Calculated properties

| crystal | symmetry | functional | unscreened plasma energy of free electrons [eV] | least unscreened plasma energy over polarisations [eV] | lowest plasmon [eV] | plasmonic quality −ε1/ε2 at 633 nm | sunlight absorbed by an opaque piece [%] | daylight through a 10 nm film [%] |
|---|---|---|---|---|---|---|---|---|
| HfGa | #141 | r2SCAN | 3.56 | 2.50 | 15.62 | 0.00 | 48 | 35 |